Simulation summary

formula	space group	case	functional	remark	energy relative to the P3m1 structure [meV/atom]
PbHgSe2	No. 164	-	SCAN	doubtful: it includes the strain energy of another functional's geometry	93.59
ordered Si0.5Sn0.5	No. 186	-	WC	doubtful: it includes the strain energy of another functional's geometry	14.50
4H-SiC	-	initial symmetry P63mc	PBEsol+D3(BJ)	-	-0.56
Ta2CN	No. 141	-	revTPSS	doubtful: it includes the strain energy of another functional's geometry	-541.6
CdS	No. 186	initial symmetry P63mc	PBEsol	-	-0.84
15R-ZnS	-	-	PBEsol	-	0.54
HgS	No. 136	-	r2SCAN	-	31.36
MgS	No. 186	initial symmetry P63mc	r2SCAN+D4	-	-1.94